Within r2SCAN+rVV10, BiNaO24P6Sn3 in R3, no. 146 is found to have a calculated density of 4.17 g/cm^3, a decomposition energy ΔEd (compound minus competing phases) of 38 meV atom⁻¹ and an E_coh per atom of 5.13 eV/atom.